Computed values

| Crystal | Space group | Method | Result |
|---|---|---|---|
| HfZrRh4Zn2 | P4/mmm | r2SCAN | plasma frequency ω_p 2.89 eV; rms electron group velocity at E_F 5.38 ×10⁵ m/s; ρ_0 × λ 34.5 ×10⁻¹⁶ Ω m²; minimum plasma frequency 2.86 eV; plasma frequency along the direction where it is highest 2.96 eV; product of bulk resistivity and mean free path (ρ_0λ) along the optimal axis 32.5 ×10⁻¹⁶ Ω m² |
| MgNiGa4O8 | R3m | r²SCAN+U | shear modulus 86.5 GPa; tensile modulus 226 GPa; negative ratio of transverse to axial strain 0.31; density ρ 5.68 g/cm³; modulus of hydrostatic compression 194 GPa; universal anisotropy factor A_U 0.69 |
| NiCu4Au2 | I4/mmm | r2SCAN | atomic volume 14.1 Å³/atom |
| Na2FeSnO4 | P2/m | r²SCAN+U | formation energy -1.85 eV per atom |
| VTeS | C2/m | r²SCAN+rVV10 | net magnetization 0.00 Bohr magnetons per atom |
| Na2SiSe4 | C2/m | r²SCAN+rVV10 | effective electron mass at 6° to the a* axis 0.29 m0; electron effective mass m_e* along the b direction 1.1 m0; conduction-band effective mass at 6° from the c axis 1.7 m0 |
| Ba(NH3)2S2 | P-1 | r²SCAN+rVV10 shifted to the HSE06 gap | RI (long-wavelength limit) 1.90; high-frequency dielectric constant 3.63; RI at 589 nm 1.96; optical anisotropy Δn in the long-wavelength limit 0.145; birefringence at 589 nm 0.158; V-number 24 |
| Nd4Ge3S12 | R3c | r2SCAN | m* of holes parallel to the (001) plane 1.7 m0; hole effective mass along [001] 2.5 m0 |
| La6AsP4 | Cmcm | r²SCAN+rVV10 | occupied As 4p band center relative to the Fermi level -2.56 eV; electron occupation of the 3p subshell per phosphorus atom 3.8; occupied P 3p band center relative to the Fermi level -2.48 eV |
| Ir2HfAl | P4/mmm | r2SCAN | unscreened Drude plasma energy 6.27 eV; lowest bare plasma energy over all polarisations 5.77 eV; first (lowest) plasmon energy 20.30 eV; percentage of solar radiation absorbed by an opaque slab 46 %; visible transmittance T_vis at a film thickness of 10 nm 29 %; width of the hyperbolic region 0.00 eV |
| La2ZnSe4 | Fd-3m | r²SCAN+rVV10 | normalized first moment of the occupied Se 4p projected density of states about the VBM -1.39 eV |
| MnRhZn4 | Immm | r2SCAN | largest spin magnetic moment in an atom-centered sphere 3.94 μB |
| Co2Ta11Se8 | Pnnm | r2SCAN | minimum Co–Ta interatomic distance 2.49 Å; minimum Ta–Se interatomic distance 2.54 Å |
| Sr2LaPt9 | R-3m | r2SCAN | ε″ (interband, 3 eV) 13; ε″ (interband, 5 eV) 6.4 |
| Mg3Ag6In2 | C2/m | r2SCAN | density of electronic states at ε_F 0.29 per eV per atom |
| C13H11NS2 | P-1 | r²SCAN+rVV10 | electron occupation of the 3p subshell per sulfur atom 3.9; normalized first moment of the occupied S 3p projected density of states about the VBM -2.81 eV |
| Cs2NpPuSe4 | P2/m | r²SCAN+rVV10 | minimum Np–Se interatomic distance 2.95 Å; minimum Pu–Se interatomic distance 2.95 Å; minimum Cs–Se interatomic distance 3.59 Å |
| TiTeSe | P21/m | r²SCAN+rVV10 | atomic volume 25.2 Å³/atom |
| ScTiCu4GaAl | P4/mmm | r2SCAN | Sc 3d partial density of states at the Fermi level per eV per Sc atom 0.39; Ti 3d partial density of states at the Fermi level per eV per Ti atom 0.68; Cu 3d partial density of states at the Fermi level per eV per Cu atom 0.063; Ga 4s partial density of states at the Fermi level per eV per Ga atom 0.012; Ga 4p partial density of states at the Fermi level per eV per Ga atom 0.18; Al 3p partial density of states at the Fermi level per eV per Al atom 0.16 |
| SrCa2Pd9 | R-3m | r2SCAN | CIELAB lightness L* 81; CIELAB a* 0.00; CIELAB yellow-blue coordinate b* 7; C* value in CIELAB color space 7 |
| Mg4GeSe6 | Cc | r²SCAN+rVV10 | hole mass 4° off the a-axis 0.45 m0; hole effective mass along [010] 1.1 m0; hole effective mass m_h* at 4° from the (001) normal 5.3 m0 |
| ErCd3 | Cmcm | r2SCAN | unscreened Drude plasma energy 4.87 eV; lowest bare plasma energy over all polarisations 4.08 eV; first (lowest) plasmon energy 10.59 eV; −ε′/ε″ (633 nm) 0.50; percentage of solar radiation absorbed by an opaque slab 36 %; visible transmittance T_vis at a film thickness of 10 nm 28 % |
| Nd5As2O10Cl | C2/m | r2SCAN | electron occupation of the 5d subshell per neodymium atom 1.2; normalized first moment of the occupied Nd 5d projected density of states about the VBM -2.72 eV; electron occupation of the 4s subshell per arsenic atom 1.3; normalized first moment of the occupied As 4s projected density of states about the VBM -6.80 eV; electron occupation of the 4p subshell per arsenic atom 1.8; normalized first moment of the occupied As 4p projected density of states about the VBM -3.83 eV |
| Y4CAsS2 | I4/mmm | r2SCAN | ⟨ε_2^inter⟩ (800–2500 nm) 3.8 |